DFT results

[RPBE] Mn diffusion along the coincidence-site-lattice interface between Cu(111) and Ti(0001), 4:3 interface supercell, azimuthal rotation 30°, misfit strain of -0.6% and -0.6% taken up by Ti (remark: the same calculation in r2SCAN missed its lab check; an idealized interface): energy of substitutional Mn relative to the lowest-energy Mn configuration there = 0.00 eV, relative energy of the substitutional Mn–vacancy pair on Cu sites, referenced to the most stable Mn state there = 0.65 eV